Computed values

gaseous Cr(OH), name: hydroxochromium / ωB97M-V//ωB97X-D3(BJ) / Cr(4s) character of the hole left by vertical ionisation 60 % / Cr(3d) character of the hole left by vertical ionisation 30 % / proportion of the orbital vacated on vertical ionisation lying outside the occupied shells of the free atoms 6 % / RMS radius of the vertically ionized orbital 1.6 Å